HSE06 predicts that Y substituting for Hf complexed with Cu in an interstitial position in monoclinic HfO2 (charge +1, spin 1/2, about C1 symmetry, nucleus: Cu with 4 O at 1.90 to 1.92 Å and 2 Hf at 2.55 Å, part of the defect and with the most spin) (remark: transition-metal guests' couplings missed their lab check; much of the isotropic part may be the PAW potential's error; the orbital term is left out, and may be large) has a copper-63 hyperfine interaction along the principal axis of weakest coupling of -120 MHz, a principal copper-63 hyperfine component of intermediate magnitude of -122 MHz, a largest-magnitude principal value of the ⁶³Cu hyperfine tensor of -890 MHz and a core-polarization contribution to the isotropic hyperfine coupling constant of ⁶³Cu of -191 MHz.